Calculated properties

We ran HSE06 ΔSCF on r2SCAN geometries on C on Si's site next to Hf on Si's site in α-quartz SiO2 (P3221) (charge 0, atom: C with 4 O at 1.36 to 1.41 Å, part of the defect) (remark: such values missed their lab check) and found that its C 1s core-level binding energy shift relative to substitutional C on the Si site in charge state 0 is -0.56 eV. When a C atom (bonded to 2 H, C and Ga; one of 3 alike) of intact adsorbed GaEt3 on Ru(0001), with a quarter layer of O in hcp hollows (2×2) (coverage 0.99 per nm²) is calculated with RPBE ΔSCF on r2SCAN+rVV10 geometries (remark: not checked against measurements; at best metastable, as a reacted form is lower), the core-level C 1s binding-energy shift (relative to C bonded to 2 H, C and Ga in gaseous GaEt3, after adding the adsorbate-free surface's work function) is -1.16 eV.